According to LAK ΔSCF on r2SCAN geometries, the metal atom (of those within 4 Å) whose 1s level changes most at interstitial H (charge +1) in amorphous In-Ga-Zn oxide (In:Ga:Zn = 2:1:1) (remark: not checked against measurements; a learned potential made the glass; some sites aren't minima in HSE06; some sites include a lasting rearrangement of the glass) has a Zn 2p XPS BE shift variability between sites where the probed atom is Zn (1 SD, n = 6) of 0.21 eV. At the LAK ΔSCF on r2SCAN geometries level, a metal with a share of the trapped electrons at an O vacancy holding one H (charge -1; with two electrons trapped on metals) in amorphous Ga-Zn oxide (Ga:Zn = 1:2) (remark: not checked against measurements; a learned potential made the glass; some sites may ionize in a larger cell; some sites include a lasting rearrangement of the glass; most sites are probably less stable than at charge +1) shows a Zn 2p XPS BE shift variability between sites where the probed atom is Zn (1 SD, n = 6) of 0.43 eV. At the LAK ΔSCF on r2SCAN geometries level, the nearest metal to an H on metal at an O vacancy holding one H (charge -1; with two electrons trapped on metals) in amorphous InGaZnO₄ with a low mass density of 5.53 g cm⁻³ (remark: not checked against measurements; a learned potential made the glass; some sites may ionize in a larger cell; most sites include a lasting rearrangement of the glass; most sites are probably less stable than at charge +1) shows a Zn 2p XPS BE shift variability between sites where the probed atom is Zn (1 SD, n = 5) of 0.23 eV. At the r2SCAN ΔSCF level, the nearest metal to an H on metal at an O vacancy holding one H (charge +1) in amorphous Ga-Zn-O with Ga:Zn = 1:1 (remark: not checked against measurements; a learned potential made the glass; some sites include a lasting rearrangement of the glass) shows a Zn 2p XPS BE shift variability between sites where the probed atom is Zn (1 SD, n = 4) of 0.13 eV. According to LAK ΔSCF on r2SCAN geometries, the metal atom (of those within 4 Å) whose 1s level changes most at interstitial H (charge +1) in amorphous In-Zn-O with In:Zn = 1:1 (remark: not checked against measurements; a learned potential made the glass; some sites aren't minima in HSE06; some sites include a lasting rearrangement of the glass) has a Zn 2p XPS BE shift variability between sites where the probed atom is Zn (1 SD, n = 7) of 0.30 eV. According to LAK ΔSCF on r2SCAN geometries, the nearest metal to an H on metal at an O vacancy holding one H (charge -1; with two electrons trapped on metals) in amorphous oxide with a metal composition of In:Ga:Zn = 1:1:2 (remark: not checked against measurements; a learned potential made the glass; most sites may ionize in a larger cell; most sites include a lasting rearrangement of the glass; most sites are probably less stable than at charge +1) has a Zn 2p XPS BE shift variability between sites where the probed atom is Zn (1 SD, n = 7) of 0.33 eV. According to r2SCAN ΔSCF, the nearest metal to an H on metal at an O vacancy holding one H (charge -1; with two electrons trapped on metals) in amorphous Ga-Zn-O with Ga:Zn = 1:5 (remark: not checked against measurements; a learned potential made the glass; some sites may ionize in a larger cell; most sites are probably less stable than at charge +1) has a Zn 2p XPS BE shift variability between sites where the probed atom is Zn (1 SD, n = 5) of 0.30 eV. According to LAK ΔSCF on r2SCAN geometries, the nearest metal to an H on metal at an O vacancy holding one H (charge -1; with two electrons trapped on metals) in amorphous In-Ga-Zn oxide (In:Ga:Zn = 1:3:2) (remark: not checked against measurements; a learned potential made the glass; some sites may ionize in a larger cell; some sites aren't minima in HSE06; some sites include a lasting rearrangement of the glass; most sites are probably less stable than at charge +1) has a Zn 2p XPS BE shift variability between sites where the probed atom is Zn (1 SD, n = 6) of 0.25 eV.